DFT results

Q: What does HSE06 give for Sb substituting for Bi (site 1 of 2) in Bi4V2O11 (space group P-1) (1 in 8)?
A: The calculated widest DOS gap near the Fermi level EF is 3.175 eV and the calculated ε(lowest unoccupied) − ε(highest occupied) is 3.175 eV.

Task: estimate the PET-OMat-S (machine-learned potential) result for Al_Si in orthorhombic ordered TaNiGe₀.₅Si₀.₅ (space group #26) (1 out of 4).
Answer: substitutional energy 1.10 eV

Q: What does r2SCAN give for hexagonal HNiOCl(11-20) (space group #186) (6.6 Å thick)?
A: The EA is 4.82 eV.

Task: estimate the r2SCAN+SOC result for Pd_Au (6-fold site) in trigonal Ni-Au-In compound Ni₂AuIn₂ (space group #156) (1 out of 6).
Answer: substitutional energy 0.05 eV

Task: estimate the HSE06 result for rhombohedral W-Pd compound WPd₄(10-11) (space group #166) (7.1 Å thick) (remark: doubtful: it includes the strain energy of another functional's geometry).
Answer: surface energy 1.89 J/m²

Q: What does r2SCAN+SOC give for a neutral La interstitial in BaLaTi2O5 (space group P4/mmm) (36-atom cell)?
A: The DOS near EF (about ±0.4 eV) is 0.368 states/eV per atom.

Task: estimate the HSE06 result for a (110) thin film of ordered Sr₁.₅Ca₀.₅Zn (thickness of about 8 Å, with substitution of the outermost Ca by Ba).
Answer: calculated energy band gap 0.00 eV

Task: estimate the vdW-DF-cx result for orthorhombic Mg-Sc-Ni compound Mg₂Sc₃Ni₂ (space group #65).
Answer: DOS near EF (about ±0.2 eV) 0.866 states/eV per atom and largest atomic spin magnetic moment 0.000 μB

Task: estimate the HSE06 result for neutral Va_Se in a sheet of ordered GeS₀.₅Se₀.₅ (simulation box of 32 atoms).
Answer: EA 3.50 eV

Task: estimate the r2SCAN result for Lu_Ru in orthorhombic ruthenium boride (RuB₂) (space group #59) (1 out of 8).
Answer: length of lattice vector a 2.888 Å, b-axis length 4.656 Å, lattice parameter c 4.130 Å, average nearest-neighbor distance at the 8-coordinate dopant site 2.347 Å and lattice volume change on a per-atom basis 3.268 %

Task: estimate the BEEF-vdW result for orthorhombic V-Fe-Pt compound V₂Fe₃Pt₃ (space group #47) (remark: doubtful).
Answer: DOS near EF (about ±0.4 eV) 0.757 states/eV per atom, spin polarisation of the electronic states near the Fermi level -78.30 % and largest atomic spin magnetic moment 2.613 μB

Q: What does PET-OMAD-S (machine-learned potential) give for Bi substituting for In in α′-Ag3In (space group Pm-3m) (1 in 8)?
A: The substitutional energy is 0.54 eV.